Q: What does at 0 K, r2SCAN give for NaSb3F10 (P63)?
A: The maximum clamped Pockels coefficient r^S is 3.69 pm/V, the maximum ratio of clamped n³r to the dielectric constant in the field direction is 2.68 pm/V and the clamped n³r along the optimal direction is 13.1 pm/V.

Task: estimate the at 0 K, r2SCAN+rVV10 result for HgAl2Te4 (P-42m).
Answer: maximum clamped Pockels coefficient r^S 10.18 pm/V, maximum clamped electro-optic figure of merit n³r 250.7 pm/V and clamped n³r/ε in the optimal direction (ε parallel to the applied field) 18.39 pm/V

Q: What does at 0 K, r2SCAN+rVV10 give for monoclinic YAl₂AsSe₆ (Pc)?
A: The maximum clamped Pockels coefficient r^S is 1.94 pm/V, the clamped n³r along the optimal direction is 33.2 pm/V and the maximum ratio of clamped n³r to the dielectric constant in the field direction is 2.53 pm/V.

Task: estimate the at 0 K, the Pockels tensor result for Rb2MgGeBr6 (P-3m1).
Answer: maximum clamped Pockels coefficient r^S 0.00 pm/V, maximum ratio of clamped n³r to the dielectric constant in the field direction 0.00 pm/V and clamped n³r along the optimal direction 0.0 pm/V